r²SCAN+rVV10 gives amorphous Al60Si40 oxynitride with 27% N (remark: a learned potential made the glass; this method failed its lab check; its conductivities tend to be low) a Allen-Feldman thermal conductivity (100 K) of 0.500 W/(m K), a Allen-Feldman thermal conductivity (150 K) of 0.784 W/(m K), a Allen-Feldman thermal conductivity (200 K) of 1.00 W/(m K), a Allen-Feldman thermal conductivity (250 K) of 1.16 W/(m K), a Allen-Feldman thermal conductivity (400 K) of 1.43 W/(m K) and a Allen-Feldman thermal conductivity (500 K) of 1.52 W/(m K). r²SCAN+rVV10 predicts that amorphous Ge46Te41Se13 (remark: a learned potential made the glass; this method failed its lab check; its conductivities tend to be low) has a Allen-Feldman thermal conductivity (100 K) of 0.150 W/(m K), a Allen-Feldman thermal conductivity (150 K) of 0.157 W/(m K), a Allen-Feldman thermal conductivity (200 K) of 0.160 W/(m K), a Allen-Feldman thermal conductivity (250 K) of 0.161 W/(m K), a Allen-Feldman thermal conductivity (400 K) of 0.163 W/(m K) and a Allen-Feldman thermal conductivity (500 K) of 0.163 W/(m K). r²SCAN+rVV10 predicts that Nb0.6Hf0.33Te0.07O2.3 glass (remark: a learned potential made the glass; this method failed its lab check; its conductivities tend to be low) has a Allen-Feldman thermal conductivity (600 K) of 0.893 W/(m K). r²SCAN+rVV10 gives amorphous Ge50Si20S30 (remark: a learned potential made the glass; this method failed its lab check; its conductivities tend to be low) a Allen-Feldman thermal conductivity (600 K) of 0.318 W/(m K). r²SCAN+rVV10 gives amorphous Hf76Al19Nb5 oxide (remark: a learned potential made the glass; this method failed its lab check; its conductivities tend to be low) a Allen-Feldman thermal conductivity (100 K) of 0.396 W/(m K), a Allen-Feldman thermal conductivity (150 K) of 0.554 W/(m K), a Allen-Feldman thermal conductivity (200 K) of 0.679 W/(m K), a Allen-Feldman thermal conductivity (250 K) of 0.772 W/(m K), a Allen-Feldman thermal conductivity (400 K) of 0.927 W/(m K) and a Allen-Feldman thermal conductivity (500 K) of 0.977 W/(m K). r²SCAN+rVV10 predicts that In0.41Sn0.23Zn0.22W0.14O1.72 glass (remark: a learned potential made the glass; this method failed its lab check; its conductivities tend to be low) has a Allen-Feldman thermal conductivity (600 K) of 0.806 W/(m K). r²SCAN+rVV10 gives O-Sn glass (33.3 at.% Sn, balance O) (remark: a learned potential made the glass; this method failed its lab check; its conductivities tend to be low) a Allen-Feldman thermal conductivity (100 K) of 0.420 W/(m K), a Allen-Feldman thermal conductivity (150 K) of 0.560 W/(m K), a Allen-Feldman thermal conductivity (200 K) of 0.660 W/(m K), a Allen-Feldman thermal conductivity (250 K) of 0.730 W/(m K), a Allen-Feldman thermal conductivity (400 K) of 0.841 W/(m K) and a Allen-Feldman thermal conductivity (500 K) of 0.875 W/(m K). r²SCAN+rVV10 predicts that Zr0.48Al0.31Hf0.21O1.85 glass (remark: a learned potential made the glass; this method failed its lab check; its conductivities tend to be low) has a Allen-Feldman thermal conductivity (100 K) of 0.425 W/(m K), a Allen-Feldman thermal conductivity (150 K) of 0.618 W/(m K), a Allen-Feldman thermal conductivity (200 K) of 0.764 W/(m K), a Allen-Feldman thermal conductivity (250 K) of 0.870 W/(m K), a Allen-Feldman thermal conductivity (400 K) of 1.04 W/(m K) and a Allen-Feldman thermal conductivity (500 K) of 1.10 W/(m K).